- amorphous indium-gallium oxide (2:1 In:Ga), O atom (of a hydroxyl; neighbours In at 2.17 Å (which has 6 O), In at 2.20 Å (6 O), In at 2.44 Å (6 O); H at 1.020 Å; 1.02 Å from the defect) at interstitial H (charge +1; as a hydroxyl; nearest metals In at 2.5 Å, In at 2.6 Å, In at 2.8 Å, Ga at 2.8 Å and In at 3.1 Å), convolved with a 1 eV broadening function, energies calibrated on the observed peak of ZnO: LAK with a full core hole on r2SCAN geometries (remark: not checked against measurements; a learned potential made the glass) peak cross-section of the O K-edge absorption (1st of 2 peaks) 0.96 Mb, peak cross-section of the O K-edge absorption (2nd of 2 peaks) 1.54 Mb
- amorphous 2:3:1 indium-gallium-zinc oxide, mean spectrum of 8 random O atoms, melt-quench model no. 3, without defects, 1 eV smearing, energy calibration from the experimental ZnO peak position: LAK with a full core hole on r2SCAN geometries (remark: not checked against measurements; a learned potential made the glass) peak cross-section of the O K-edge absorption (1st of 2 peaks) 0.81 Mb, peak cross-section of the O K-edge absorption (2nd of 2 peaks) 0.84 Mb
- amorphous indium-zinc oxide (5:1 In:Zn), O atom (neighbours In at 2.11 Å (which has 6 O), In at 2.11 Å (5 O), In at 2.22 Å (5 O), In at 2.46 Å (6 O)), melt-quench model no. 4, without defects, 1 eV smearing, energy calibration from the experimental ZnO peak position: r2SCAN with half a core hole (remark: not checked against measurements; a learned potential made the glass) peak cross-section of the O K-edge absorption (1st of 3 peaks) 1.13 Mb, peak cross-section of the O K-edge absorption (2nd of 3 peaks) 0.97 Mb, peak cross-section of the O K-edge absorption (3rd of 3 peaks) 0.38 Mb
- amorphous In-Ga-Zn oxide (In:Ga:Zn = 4:1:1), O atom (neighbours In at 2.23 Å (which has 6 O), In at 2.23 Å (6 O), In at 2.23 Å (6 O)), defect-free, quenched sample 7, 1 eV broadening, energy scale calibrated to ZnO's measured peak: r2SCAN with half a core hole (remark: not checked against measurements; a learned potential made the glass) peak cross-section of the O K-edge absorption (1st of 3 peaks) 1.08 Mb, peak cross-section of the O K-edge absorption (2nd of 3 peaks) 0.94 Mb, peak cross-section of the O K-edge absorption (3rd of 3 peaks) 0.85 Mb